First-principles data

According to r²SCAN, N3Sr2V (space group Cmce, No. 64) has a ΔE_f of -1.35 eV/atom.
At the r²SCAN level, Ga5RhSc (space group P4/mmm, No. 123) shows a ΔE_f of -0.58 eV/atom.
At the r2SCAN+U level, Mg6CrVO8 (space group P4/mmm) shows a ΔE_f of -2.73 eV/atom.
At the r²SCAN level, CoCr2Se4 (space group Fd-3m, No. 227) shows a ΔE_f of -0.71 eV/atom.